{"formula": "La2FePtO6", "sg": "P-1, #2", "xc": "r2SCAN+U", "Néel temperature [K]": 38, "TMF [K]": 55, "Curie–Weiss temperature [K]": -43, "magnon bandwidth [meV]": 7.5, "maximum magnon propagation speed [km s⁻¹]": 6.7, "smallest spin wave velocity [km s⁻¹]": 1.9}